When CoPt2Ni2 [R3m, rhombohedral] is calculated with PBEsol+DMFT, the maximum PM-phase persistent d-shell moment is 1.382 μ_B, the maximum instantaneous local moment of a d shell is 1.838 μ_B and the m*/m_band is 2.688.
We ran HISS on a tellurium dopant on a selenium site in Pt3Bi2Se2 [I2_13, cubic] (substitution level 1/8) and found that its D(E) averaged from about 0.4 eV below to about 0.4 eV above E_F is 0.188 states/eV per atom.
We ran PBEsol+SOC on MgLa2FeSe3S3 [R3, rhombohedral] and found that its D(E) averaged from about 0.4 eV below to about 0.4 eV above E_F is 0.501 states/eV per atom, its max. atomic spin moment m_s is 1.456 μ_B and its maximum magnitude of the site-projected orbital moment is 0.084 μ_B.
When a nickel dopant on a copper site in CuBC4N4 [P-43m, cubic] (substitution level 1/4) is calculated with PBEsol, the total spin moment per cell is 1 μ_B and the max. atomic spin moment m_s is 0.899 μ_B.
When a neutral antimony monovacancy in Hg2Sb2O7 pyrochlore (periodic cell with 44 atoms) is calculated with r²SCAN, the average outward displacement of the defect's nearest neighbors is 0.409 Å and the largest atomic shift in the host crystal is 0.689 Å.
We ran r²SCAN on neutral antisite tellurium on the thallium sublattice (8-fold site) in AgTl3Te2 [P2_1/c, monoclinic] (periodic cell with 24 atoms) and found that its average outward displacement of the defect's nearest neighbors is 0.026 Å and its largest atomic shift in the host crystal is 0.503 Å.
We ran r2SCAN+D3(BJ) on a sheet of ScSe5 [Cmcm] (1 layer) and found that its ⟨d_NN⟩ is 2.507 Å, its z_max − z_min of the atomic positions is 5.689 Å, its a-axis lattice constant is 3.516 Å and its unit cell dimension b is 12.37 Å.
We ran PET-MAD-S 1.6 (machine-learned potential) on Ta4Ga2N [Pbam, orthorhombic] and found that its volume is 15.3 A^3/atom.